Compound, Symmetry, Case, Theory, Remark, Result
zinc-blende GaSb, F-43m, "F on Sb's site, neutral, F relaxed off the site, like an interstitial beside a vacancy, 1e20 defects/cm³", HSE06 (partly with r2SCAN force constants) + T-matrix and Boltzmann transport, "the same calculation in r2SCAN missed its lab check; from a small supercell, whose images affect the defect strongly", mean phonon-defect scattering rate τ⁻¹ at 0.5 THz from the mass perturbation V_M alone 0.033 ns⁻¹; mean phonon-defect scattering rate τ⁻¹ at 1 THz from the mass perturbation V_M alone 0.57 ns⁻¹; mean phonon-defect scattering rate τ⁻¹ at 1.5 THz from the mass perturbation V_M alone 4.8 ns⁻¹; mean phonon-defect scattering rate τ⁻¹ at 2 THz from the mass perturbation V_M alone 22 ns⁻¹; mean phonon-defect scattering rate τ⁻¹ at 3 THz from the mass perturbation V_M alone 51 ns⁻¹
"Fe:HfO2 in the antipolar Pbca phase, 12.5 cation% Fe, with compensating V_O on 3.12% of O sites", -, "fully relaxed, single Hf28Fe4O62 SQS", r2SCAN+rVV10, an electronic state is unsure, average Bader charge of Fe 1.85 e; average Bader charge of Hf 2.72 e; average Bader charge of O -1.35 e
the gas-phase reaction Si2Cl6 + H2O → Si(SiCl3)Cl2(OH) + HCl, -, -, ωB97M(2)//PBE0-D3(BJ), -, "molar enthalpy of reaction, Δ_rH_m, at 298 K -14.5 kJ mol⁻¹"
zinc-blende Si0.5Ge0.5, -, "nearest-neighbor B_Si–V_Si pair, an ordered alloy, charge 0, spin 1/2, about Cs symmetry, nucleus: Si with 4 Ge at 2.40 to 2.41 Å, 6.11 Å from the atom with the most spin, mean of 2 alike", r2SCAN on HSE06 geometries, -, spin-up minus spin-down electron count in the atom's Voronoi cell 0.019 electrons
subsurface interstitial P under the Ni-terminated δ-Ni2Si(100) surface, -, "axes b < a < c, 1.9 P atoms/nm², most stable site up to 2.15 Å deep", rev-vdW-DF2, this method missed its lab check on pure metals; a host atom moved far off its site, energy relative to adsorbed P 0.96 eV
otherwise H-covered Si(001)-2×1, -, "band of the antisymmetric deformation of SiH3 bonded to Ge (2 modes per cell) at the reacting site after the step SiH3CH3(g) → SiH3* + CH3* (at neighbouring atoms of two dimers in one row (bare Ge and bare Ge)), 2.4 nm² cell", DFT-PBEsol, the product may have lower forms, intensity-weighted harmonic frequency ΣI_iω_i/ΣI_i 890 cm-1
"fluorinated anatase TiO2(001), with 4.7 terminal F per nm²", -, "etch step *TiF + *O + HF(g) + H2O(g) → *TiF-F + *O-H + H2O(g) (HF splitting its H-F bond over TiF and O, with H2O as the proton's relay), surface unit cell of 1.28 nm²", RPBE//r2SCAN+rVV10, not checked against measurements, "E_rxn, isolated reactants to isolated products -0.31 eV; energy of reaction from the isolated reactants to the adsorbed products, without desorption -0.62 eV; energy change on desorption of the gaseous product 0.31 eV"
AlZr3, "Pm-3m, No. 221", -, r2SCAN+SOC + Boltzmann transport, the same calculation in r2SCAN missed its lab check, phonon-limited electrical resistivity at 295 K 36.1 μΩ-cm; phonon-limited electrical resistivity at 373 K 46.4 μΩ-cm; phonon-limited electrical resistivity at 673 K 86.4 μΩ-cm
"amorphous Si3N4 (NH2: 4.3 nm⁻², NH: 4.3 nm⁻²)", -, "F atom (bonded to Si of the surface) of reacted hexafluorobutadiene (split into C4F5 (on N) and F (on Si)), surface concentration Γ = 0.86 nm⁻²", r2SCAN on r2SCAN+rVV10 geometries, "one small patch, and a learned potential made the glass; the surface is metastable, as it has a lower form; other products may be lower", "Bader charge on F in the ground state -0.86 e; Bader charge of F with the core hole (hole charge included) -0.05 e; screening electrons gained by the adsorbate with the core hole (Bader count, which overstates charge transfer) 0.11"
Ir6 cluster on Cu(100), -, "most stable structure located, not reacted with the substrate", r2SCAN+rVV10, "this method missed its lab check; a larger cell may hold a lower, longer shape", "average adatom–adatom binding energy per atom of the cluster, isolated-adatom reference (positive = attractive) 1.28 eV; energy to remove one atom from the cluster as an isolated adatom 2.39 eV; ΔE per atom relative to bulk metal 1.27 eV; E_b = (E_slab + n E_atom − E_cluster/slab)/n 6.31 eV; reaction energy for dissociation into adsorbed fragments of 4 and 2 atoms 2.44 eV"
"aqueous conversion of [Sn(C2H3O2)(OH)3(H2O)2] (distorted octahedral, singlet, ligand bound by 1 carboxyl O) to [Sn(C2H4O2)(OH)4] (trigonal bipyramidal, singlet, ligand bound by 1 carboxyl O, protonated at carboxyl O)", -, "balanced by liquid water; ligand, in any protonation state: acetate", ωB97M-V/SMD//B3LYP-D4 with no outer waters, not checked against measurements, standard free energy change ΔG° at 25 °C 14.1 kJ mol⁻¹
aqueous-phase [Ru(C3H5O3)(H2O)4]2+, -, "octahedral, doublet, ligand bound by 1 alcohol OH and 1 carboxyl O, protonated at coordinated alcohol O; ligand, in any protonation state: L-lactate", B3LYP-D4/C-PCM with no outer waters, -, Ru–O(carboxyl) bond length 1.965 Å; bond length from Ru to the ligand's alcohol OH 2.065 Å; shortest bond distance between ruthenium and an aqua ligand 2.037 Å; longest Ru–water bond distance 2.097 Å